Ba2Fe4Cr2O11 (R32) by r2SCAN+U => crystallographic density D$_{x}$ 4.81 g/cm^3, energy relative to the most stable decomposition products 25 meV per atom
orthorhombic Ba$_{4}$AlSbO$_{8}$ (Cmmm, no. 65) by r²SCAN => atomic volume 15 Å³/atom
hexagonal LiOsN$_{2}$ (P6$_{3}$/mmc, no. 194) by r²SCAN => atomic volume 9 Å³/atom
rhombohedral PbSe (R-3c, no. 167) by GGA-PBE => crystallographic density D$_{x}$ 7.45 g/cm^3, energy relative to the most stable decomposition products 100 meV per atom, crystal binding energy relative to isolated atoms 3.25 eV/atom; vs expt.: PbSe (Fm-3m): density 8.15 g/cm³ (300 K), cohesive energy 523 kJ/mol (heats of formation)
KMnGa2As (P4/nmm) by r²SCAN => net magnetic moment μ 0.0 μB per atom
hexagonal ZrOsBe (P-62m, no. 189) by r²SCAN => E$_{form}$ -0.2 eV/atom
KTi2F9 (P4/mmm, tetragonal) by r²SCAN => net magnetic moment μ 0.0 μB per atom
monoclinic Sc$_{2}$NiSi$_{2}$ (C2/m, no. 12) by r²SCAN => calculated VBM–CBM gap 0.0 eV